Calculated properties

Within r²SCAN, GeHfRu (#187) (lattice fixed to that of NbRuGe) is found to have a near-Fermi-level density of states (DOS, window half-width ≈ 0.2 eV) of 0.645 states/eV per atom, an average Fermi velocity of 4.768 10⁵ m/s, an isotropic shear modulus μ (Hill approximation) of 68.53 GPa, an isotropic Young's modulus in the Voigt–Reuss–Hill (VRH) scheme of 188.2 GPa, a c11 of 397.1 GPa and a c12 of 245.0 GPa.
Within r²SCAN+D3(BJ), Al6Se5S (P3m1) is found to have a volume of 24.3 Å³ per atom.